Calculated properties

We ran r2SCAN+rVV10 on WCl5 on an initially clean (100) surface of Si0.5Ge0.5 with tilted (buckled) dimers in a p(2×2) arrangement (molecular adsorbate, areal density 0.82 nm⁻²) (remark: distant slab atoms move, so it may depend on the cell's size; one random arrangement of the alloy; at best metastable, as a reacted form is lower in r2SCAN+rVV10) and found that its vacuum level shift ΔE_vac due to adsorption is 0.78 eV and its absolute value of the Hirshfeld magnetic moment on the adsorbate is 1.86 Bohr magnetons.

We ran harmonic transition-state theory on optB88-vdW//rev-vdW-DF2 on the MoBr4* + Si* -> MoBr3* + SiBr* step on the Si-terminated Mo5Si3(110) slab (remark: the same calculation in rev-vdW-DF2 missed its lab check on barriers; only an estimate, as no saddle converged) and found that its log10 of the reverse rate constant in s⁻¹ at 300 °C, per site at unit coverages is -3.2.

We ran r2SCAN+rVV10 on the etch step CH2F2(g) → CH2F (on 1 Al and 1 O) + F (on 1 Al) (CH2F2 breaking its C-F bond) on amorphous-phase Al2O3 with a clean, unfunctionalized surface (cell area 1.11 nm²) (remark: one patch of a glass that a learned potential made) and found that its μ⊥(products adsorbed) − μ⊥(initial surface) per cell, positive toward the vacuum is 0.13 e Å.

When the recoil ejection of Al from the surface of bare Al(100) surface (0 K, 1.27 nm² cell, Al kicked outward along the normal, 12 Al-Al bonds to the surface, 2.03 Å below the topmost atom) is calculated with r2SCAN molecular dynamics (remark: not checked against measurements), the est. post-escape outward K.E. of Al (recoil energy 12.36 eV) is 0.68 eV, the est. post-escape outward K.E. of Al (recoil energy 13.76 eV) is 2.55 eV and the est. post-escape outward K.E. of Al (recoil energy 17.2 eV) is 6.44 eV.